## La2Pd4Al3Si in P-4m2, No. 115, Pt at the Pd position (site 2 of 3), 1/16 substitution
DFT-HSE06 results
density of states within about 0.4 eV of the Fermi level: 0.504 states/eV per atom

## VNiGa in I4mm, neutral Ni-on-V antisite, 27-atom cell
DFT-PBEsol results
density of states within about 0.4 eV of the Fermi level: 0.819 states/eV per atom

## BiGaO3 in Pnma, No. 62
r2SCAN+D3(BJ) results
mean electron mass: 0.77 electron masses

## SrCa3Si2 in Pmc2_1, No. 26
DFT-r2SCAN results
mean electron mass: 0.25 electron masses

## L21 UNi2In, (110) facet, 4.5 Å thick
DFT (LDA) results
net moment: 0.52 μB per atom

## Zr2AuB2 in Cmmm, No. 65, (110) facet, 9.1 Å thick
DFT-r2SCAN results
density of states within about 0.2 eV of the Fermi level: 0.572 states/eV per atom

## two-layer pseudowollastonite (calcium metasilicate) in C2/c, No. 15, B at the Si position (site 1 of 2), 1/6 substitution
r2SCAN+rVV10 results
remark: doubtful: it includes the strain energy of another functional's geometry
substitution energy: 3.51 eV

## Zn5S3Se2 in Imm2, No. 44
DFT-PBEsol results
energy of formation: -0.76 eV per atom

## Mg8Pt2Bi3 in Cmmm, No. 65, neutral Pt vacancy defect, supercell size: 26 atoms
DFT-HSE06 results
density of states within about 0.4 eV of the Fermi level: 0.292 states/eV per atom

## Ba4Sb3 in I-43d, No. 220, Sr at the Ba position, 1/16 substitution
LAK results
remark: doubtful: it includes the strain energy of another functional's geometry
substitution energy: 0.19 eV

## AuSnSb in P2_13, No. 198
PET-OMat-S (machine-learned potential) results
volume: 25.7 Å³ per atom

## La8Ge3AsTe4 in R-3m, No. 166, neutral Te vacancy defect (site 1 of 2), 32-atom supercell, elemental reference states
DFT-HSE06 results
remark: doubtful: it includes the strain energy of another functional's geometry
defect formation energy: 4.53 eV